cleavage of the Sn-O bond in Sn(OH)3-OSi(OH)3 (a model cluster for Sn silicate) by aqueous HF, explicit solvation by 3 further H2O, 1 mol dm⁻³ etchant, mechanism in which the metal first coordinates the new ligand
functional: ωB97M-V/C-PCM//B3LYP-D4
remark: this method missed its lab check; the change with temperature is unreliable; the metal has fewer neighbors than in many solids, so may react far more easily than its film; the metal may hold too few waters; ωB97M-V's barriers on metals are below measured ones; forms with a further bridge, which can be much lower, were left out
log10 of the Eyring rate constant per bond (s⁻¹) at 80 °C and 1 M etchant: 5.1

the aqueous cleavage of the Si-Si bond of SiF3-SiH3 (a cluster model of silicon) by water, 3 further explicit waters, in pure water, associative path
functional: LC-ωPBE-D3(BJ)/SMD//B3LYP-D4
remark: this method missed its lab check; the change with temperature is unreliable
lg(k/s⁻¹) per bond from Eyring theory in pure H2O at 80 °C: -5.1
lg(k/s⁻¹) per bond from Eyring theory in pure H2O at 160 °C: -3.3

the aqueous cleavage of the Ge-O bond of Ge(OH)3-OGe(OH)3 (a cluster model of GeO2) by F⁻, 3 further explicit waters, etchant at 1 mol/L, associative path
functional: r2SCAN-D4/SMD//B3LYP-D4
remark: this method missed its lab check; the change with temperature is unreliable
log10 of the Eyring rate constant per bond (s⁻¹) at 80 °C and 1 M etchant: 4.8

oxidation of the Ge–S bond in the GeS2 cluster model GeH2(OH)-SGeH3 by H2O2 in aqueous solution, 3 more waters included explicitly, 1 mol dm⁻³ etchant, oxidation proceeds stepwise
functional: PBE0-D3(BJ)/SMD//B3LYP-D4
remark: this method missed its lab check; the change with temperature is unreliable; leaves out a competing branch in which the oxidant splits; B3LYP-D4 and ωB97M-V disagree, so the saddle may be misplaced
log10 of the Eyring rate constant per bond (s⁻¹) at 80 °C and 1 M etchant: -8.7